Computed values

[hybrid DFT (HSE06)] Nb5V3C3N5 (P3m1, no. 156), O_N (site 3 of 5), with 5% oxygen: DOS within ~0.4 eV of EF = 0.350 states/eV per atom
[HISS] InAl2NP2 (I-4m2, no. 119): effective mass of electrons = 0.17 m0
[SevenNet-l3i5 (machine-learned potential)] Rh5Sn (Cmmm, no. 65), (010) facet, thickness t = 5.8 Å: surface energy σ = 2.17 J/m²
[DFT (r2SCAN)] Y3Co2, (0001) film, ca. 12 Å thick, outermost yttrium exchanged for lanthanum: E_vac − EF = 2.14 eV
[DFT (r2SCAN)] Ra2YOsO6 (I4/mmm, no. 139) (remark: not the ground state): maximum local spin moment = 1.611 Bohr magnetons
[DFT-PBEsol] La3CuO6, (110) film, about 10 Å thick (on the ordered crystal's own axes), with S for the outermost O: avg. NN distance rNN = 2.098 angstrom, vertical height h between the lowest and highest atoms = 9.671 angstrom, distance from a substituted site to the nearest host atom in the film = 2.181 angstrom
[PET-OMAD-S (machine-learned potential)] V5Sn (Cmmm, no. 65), (100) facet, thickness t = 8.7 Å: surface energy σ = 2.13 J/m²
[DFT (r2SCAN)] Pb3CdSn2Se6 (P1, no. 1), Ga_Pb (site 1 of 3), site fraction 1/6: a-axis lattice constant = 4.204 angstrom, unit cell dimension b = 7.435 angstrom, lattice constant c = 11.36 angstrom, average distance from the impurity site to the 6 nearest atoms = 2.965 angstrom, per-atom volume change ΔV/V0 = -2.383 %